DFT results

Crystal  Symmetry  System  Theory  Volume [Å³/atom]
C6H3F5O3Se  P-1  at 0.5 GPa  rVV10  11.0
Sc2CuAl3  P3m1, No. 156  -  r²SCAN+D3(BJ)-ATM  17.4
MgHgZn2Te4  Fmm2, No. 42  -  r2SCAN  31.5
LiYI4  P-1, No. 2  -  r²SCAN+D3(BJ)  37.1